Simulation summary

| Crystal | Symmetry | System | Method | Result | expt. |
|---|---|---|---|---|---|
| CuYTe2 | P63mc | - | HSE06+D3 | theoretical least direct gap 1.96 eV; density 6.28 g/cm³; energy above competing phases 41 meV/atom | - |
| α-SnSe | - | - | r2SCAN+rVV10 | density-of-states mass of the electrons 0.43 mₑ; electron mass in the lightest direction 0.17 mₑ; electron mass in the heaviest direction 0.50 mₑ; electrons' distance to the next band at their edge 0.83 eV; density-of-states mass of the holes 1.05 mₑ; hole mass in the lightest direction 0.24 mₑ | hole mass = 0.15 m_e (orthorhombic, density-of-states) |
| Li2SnGeF6 | R3m | - | r²SCAN | density 3.92 g/cm³; cohesive energy 4.20 eV/atom | - |
| CuSrSF | Cmme | - | r2SCAN, of the electrons alone | refractive index 2.180; birefringence 0.394 | - |
| TaHfYO6 | C2/c | - | HSE06 | volume 11.9 Å³ per atom | - |
| AlScB4 | Immm | - | r2SCAN, from the optical spectrum | plasma energy of the free electrons 5.48 eV | - |
| MoNb2Ti | F-43m | - | PBEsol with the coupling to phonons | Sommerfeld coefficient γ 32.26 mJ/(mol K²) | - |
| RuCaSi | P4/nmm | element: Ca | r2SCAN+rVV10 | field gradient Vzz at Ca -1.51 10²¹ V/m²; asymmetry η of the gradient at Ca 0.00; quadrupole coupling of ⁴³Ca 1.49 MHz; frequency of ⁴³Ca's highest NQR line 0.32 MHz | - |